Simulation summary

Nb4RhTa3 in P4/mmm, tetragonal was studied in optB88-vdW, where its N(E) within ~0.2 eV of E_F equals 0.972 states/eV per atom.
Within LDA (VWN), a (111) slab of CrRh3 in Pm-3m, cubic (t_film = 4.3 Å) (remark: doubtful) is found to have a N(E) within ~0.2 eV of E_F of 1.651 states/eV per atom.
Within r2SCAN+rVV10, a (101) slab of Cr4Mo in I4/m, tetragonal (t_film = 10.6 Å) is found to have a N(E) within ~0.2 eV of E_F of 0.906 states/eV per atom.
A (100) slab of In3Zn2 in P4/mbm, tetragonal (t_film = 10.8 Å) was studied in HSE06 (remark: doubtful), where its N(E) within ~0.2 eV of E_F equals 0.414 states/eV per atom.